First-principles data

Calculations on GaIn2ScO6 (R3) (-1.2% isotropic strain within the (0001) plane) with DFT-LDA yield a volume of 11.3 Å³ per atom.

Calculations on KLaSn2O6 (P4/mmm) (-1% uniaxial strain along [001]) with GGA-PBEsol yield a lattice constant a of 4.060 Å, a lattice constant c of 8.103 Å, a density of 6.358 g/cm³, a mean distance to the nearest neighbour of 2.181 Å, a shortest distance from Sn to its first shell of neighbours of 1.997 Å and a longest distance from Sn to its first shell of neighbours of 2.054 Å.

With DFT-LDA, we obtain for Ti2Ga (P63/mmc) (+2% uniaxial strain along [11-20], other dimensions held) a computed band gap of 0.00 eV.

Calculations on a sheet of TiSn2S6 (+0.75% biaxial strain in its plane) with GGA-PBEsol yield an ionization potential of 6.42 eV.